Computed values

With r2SCAN, we obtain for tetragonal Sr2RuNbO6 (strontium ruthenium niobium oxide) [P4/mbm] an atomic volume of 12.6 Å3/atom.